Computed values

According to r²SCAN+rVV10, the band of the Hf-O stretch of OH bonded to Hf (mixed with the motion of the slab's own bonds; the higher in wavenumber of 2 such; one mode per cell) at the reacting site after the step Hf-O-H* + SiH(NMe2)3 → Hf-O-SiH(NMe2)2* + HNMe2 (earlier: HfCl4 binds at O-H and loses Cl as HCl, then H2O replaces the grafted group's Cl with OH, releasing HCl (three times)) on α-cristobalite SiO2(101) slab bearing 4.9 single silanols (≡Si-OH) per square nanometer of surface (cell area 1.6 nm²) (remark: such values missed their lab check in r2SCAN+rVV10; the product may have lower forms; less sure, as it couples to atoms that were held) has a harmonic frequency of 673 1/cm and a harmonic frequency with H replaced by D of 652 1/cm.